W3Te2Se4, sheet / DFT (PBE) (remark: doubtful: the cell and its end members may not have kept one structure) / mixing enthalpy ΔH_mix with respect to WTe2 and WSe2 in the same 2D structure: 7.945 meV atom⁻¹